Calculated properties

Re(0001) with 1.0 Br per nm² on its terrace, etch step *ReBr + *Br → ReBr2(g) (the Re is an adatom, and takes Br from the terrace), 1.05 nm² cell by r2SCAN+rVV10 -> Re-Br distance at the transition state (a bond that the reaction forms) 3.13 Å, Re-Br distance at the transition state (a bond that the reaction breaks, shortest of 3) 2.62 Å, Re-Br distance at the transition state (a bond that the reaction breaks, longest of 3) 4.19 Å, lower bound on the transition state's imaginary frequency 73 cm-1